{"compound": "non-crystalline In–Ga–Zn oxide with [In]:[Ga]:[Zn] = 1:4:1", "system": "O atom (bonded to 2 Ga and 1 Zn at 1.83 to 1.97 Å), pristine, quenched model 4", "method": "DFT (r2SCAN)", "remark": "such values missed their lab check; a learned potential made the glass", "¹⁷O quadrupolar coupling constant C_Q [MHz]": 3.75, "electric field gradient asymmetry parameter": 0.76}
{"compound": "non-crystalline In–Ga–Zn oxide with [In]:[Ga]:[Zn] = 5:1:3", "system": "O atom (bonded to 2 In and 2 Zn; 2.92 Å from the defect) at an O vacancy holding one H (charge +1; as H on metal; the missing O was bonded to 4 In; nearest metals In at 2.0 Å, In at 2.0 Å, In at 2.3 Å, In at 3.6 Å and In at 3.6 Å)", "method": "HSE06 on r2SCAN geometries", "remark": "such values missed their lab check; a learned potential made the glass", "¹⁷O quadrupolar coupling constant C_Q [MHz]": 2.81}
{"compound": "non-crystalline In–Ga–Zn oxide with [In]:[Ga]:[Zn] = 2:1:2", "system": "O atom (bonded to 1 In, 1 Ga and 2 Zn; 2.74 Å from the defect) at an O vacancy (charge 0; the missing O was bonded to 2 In, 1 Ga and 1 Zn; nearest metals Zn at 1.5 Å, Ga at 1.6 Å, In at 2.7 Å, In at 2.7 Å and Zn at 3.2 Å)", "method": "HSE06 on r2SCAN geometries", "remark": "such values missed their lab check; a learned potential made the glass", "¹⁷O quadrupolar coupling constant C_Q [MHz]": -4.41}
{"compound": "amorphous In-Ga-Zn oxide (In:Ga:Zn = 1:1:2)", "system": "O atom (bonded to 2 In and 2 Zn; 3.38 Å from the defect) at interstitial H (charge +1; as a hydroxyl; nearest metals Ga at 2.5 Å, In at 2.7 Å, Zn at 2.7 Å, Zn at 2.7 Å and Zn at 2.9 Å)", "method": "DFT (r2SCAN)", "remark": "such values missed their lab check; a learned potential made the glass", "¹⁷O quadrupolar coupling constant C_Q [MHz]": 2.36, "electric field gradient asymmetry parameter": 0.38}
{"compound": "amorphous Ga2O3", "system": "O atom (bonded to 3 Ga at 1.84 to 2.03 Å), defect-free, quenched sample 5", "method": "DFT (r2SCAN)", "remark": "such values missed their lab check; a learned potential made the glass", "¹⁷O quadrupolar coupling constant C_Q [MHz]": 5.69, "electric field gradient asymmetry parameter": 0.30}
{"compound": "amorphous In-Ga-O with In:Ga = 2:1", "system": "O atom (bonded to 2 In and 1 Ga; 2.65 Å from the defect) at an O vacancy holding one H (charge -1; as H on metal; the missing O was bonded to 2 In and 2 Ga; nearest metals In at 1.6 Å, In at 2.0 Å, Ga at 2.2 Å, Ga at 3.0 Å and Ga at 3.3 Å)", "method": "HSE06 on r2SCAN geometries", "remark": "such values missed their lab check; a learned potential made the glass; it may ionize in a larger cell; metals trap two of the electrons, and in HSE06 such forms are almost never as stable as charge +1; includes a lasting rearrangement of the glass", "¹⁷O quadrupolar coupling constant C_Q [MHz]": 3.17}
{"compound": "non-crystalline In–Ga–Zn oxide with [In]:[Ga]:[Zn] = 1:2:1", "system": "O atom (bonded to 1 In and 2 Ga; 2.88 Å from the defect) at interstitial H (charge -1; as H on metal; nearest metals Ga at 1.6 Å, Zn at 2.2 Å, Zn at 2.6 Å, Ga at 3.1 Å and Ga at 3.2 Å)", "method": "LAK on r2SCAN geometries", "remark": "such values missed their lab check; a learned potential made the glass; usually not the lowest form at this charge; includes a lasting rearrangement of the glass", "¹⁷O quadrupolar coupling constant C_Q [MHz]": 5.50}
{"compound": "amorphous In-Zn oxide (In:Zn = 1:1)", "system": "O atom (bonded to 1 In and 3 Zn; 3.32 Å from the defect) at interstitial H (charge +1; as a hydroxyl; nearest metals In at 2.4 Å, Zn at 2.4 Å, In at 2.7 Å, Zn at 2.7 Å and In at 2.7 Å)", "method": "HSE06 on r2SCAN geometries", "remark": "such values missed their lab check; a learned potential made the glass", "¹⁷O quadrupolar coupling constant C_Q [MHz]": 2.28}
{"compound": "amorphous-phase In2O3", "system": "O atom (bonded to 4 In at 2.12 to 2.28 Å) (the higher in coupling of 2 such), pristine, quenched model 7", "method": "HSE06 on r2SCAN geometries", "remark": "such values missed their lab check; a learned potential made the glass", "¹⁷O quadrupolar coupling constant C_Q [MHz]": 2.33}
{"compound": "amorphous In-Zn-O with In:Zn = 1:2", "system": "O atom (bonded to 1 In and 3 Zn; 3.40 Å from the defect) at an O vacancy (charge 0; the missing O was bonded to 2 In and 2 Zn; nearest metals In at 1.5 Å, Zn at 1.9 Å, Zn at 2.4 Å, In at 2.5 Å and Zn at 2.9 Å)", "method": "HSE06 on r2SCAN geometries", "remark": "such values missed their lab check; a learned potential made the glass; includes a lasting rearrangement of the glass; the sign means little, as η is near 1", "¹⁷O quadrupolar coupling constant C_Q [MHz]": -2.67}
{"compound": "amorphous In-Ga-O with In:Ga = 1:5", "system": "O atom (bonded to 1 In and 3 Ga at 1.89 to 2.46 Å), pristine, quenched model 4", "method": "HSE06 on r2SCAN geometries", "remark": "such values missed their lab check; a learned potential made the glass", "¹⁷O quadrupolar coupling constant C_Q [MHz]": -2.24}
{"compound": "non-crystalline In–Ga–Zn oxide with [In]:[Ga]:[Zn] = 5:1:6", "system": "O atom (bonded to 1 In and 2 Zn; 3.54 Å from the defect) at interstitial H (charge +1; as a hydroxyl; nearest metals In at 2.6 Å, In at 2.6 Å, Zn at 2.7 Å, Zn at 2.7 Å and In at 3.0 Å)", "method": "HSE06 on r2SCAN geometries", "remark": "such values missed their lab check; a learned potential made the glass", "¹⁷O quadrupolar coupling constant C_Q [MHz]": 4.06}
{"compound": "amorphous Ga-Zn oxide (Ga:Zn = 1:5)", "system": "O atom (bonded to 4 Zn; 2.59 Å from the defect) at an O vacancy with one H 2.3 Å away (charge -1; as H on metal; the missing O was bonded to 1 Ga and 3 Zn; the metals nearest to the vacant site are Zn at 1.3 Å, Ga at 1.5 Å, Zn at 2.0 Å, Zn at 2.4 Å and Zn at 3.5 Å)", "method": "DFT (r2SCAN)", "remark": "such values missed their lab check; a learned potential made the glass; metals trap two of the electrons, and in HSE06 such forms are almost never as stable as charge +1", "¹⁷O quadrupolar coupling constant C_Q [MHz]": 2.98, "electric field gradient asymmetry parameter": 0.33}
{"compound": "amorphous In-Ga oxide (In:Ga = 3:1)", "system": "O atom (bonded to 3 In; to 4 In without the defect; 2.73 Å from the defect) at an O vacancy with one H 3.2 Å away (charge -1; as H on metal; the missing O was bonded to 4 In; the metals nearest to the vacant site are In at 1.8 Å, In at 1.8 Å, In at 2.4 Å, In at 3.8 Å and In at 3.8 Å)", "method": "DFT (r2SCAN)", "remark": "such values missed their lab check; a learned potential made the glass; metals trap two of the electrons, and in HSE06 such forms are almost never as stable as charge +1", "¹⁷O quadrupolar coupling constant C_Q [MHz]": 4.97, "electric field gradient asymmetry parameter": 0.22}
{"compound": "non-crystalline In–Ga–Zn oxide with [In]:[Ga]:[Zn] = 2:1:3", "system": "O atom (bonded to 1 In and 3 Zn; 2.61 Å from the defect) at an O vacancy holding one H (charge -1; as H on metal; the missing O was bonded to 3 In and 1 Zn; nearest metals In at 2.0 Å, In at 2.1 Å, Zn at 2.4 Å, Zn at 3.2 Å and Zn at 3.2 Å)", "method": "HSE06 on r2SCAN geometries", "remark": "such values missed their lab check; a learned potential made the glass; it may ionize in a larger cell; metals trap two of the electrons, and in HSE06 such forms are almost never as stable as charge +1; includes a lasting rearrangement of the glass", "¹⁷O quadrupolar coupling constant C_Q [MHz]": 2.58}
{"compound": "non-crystalline In–Ga–Zn oxide with [In]:[Ga]:[Zn] = 3:2:1", "system": "O atom (bonded to 3 In and 1 Ga; 2.80 Å from the defect) at an O vacancy holding one H (charge +1; as H on metal; the missing O was bonded to 2 In and 2 Ga; nearest metals Ga at 1.8 Å, Ga at 2.1 Å, In at 2.5 Å, In at 2.6 Å and In at 3.6 Å)", "method": "LAK on r2SCAN geometries", "remark": "such values missed their lab check; a learned potential made the glass; the sign means little, as η is near 1", "¹⁷O quadrupolar coupling constant C_Q [MHz]": 1.56}